DFT results

Fe3Co3Ni (I4mm, tetragonal)
functional: PBEsol
S-wave velocity of the polycrystalline material: 2.954 km/s
elastic-constant Debye temperature TD: 447.2 K

Mg6SSe5 (C2/m, monoclinic)
functional: GAM
remark: doubtful
electron band mass: 0.30 m_e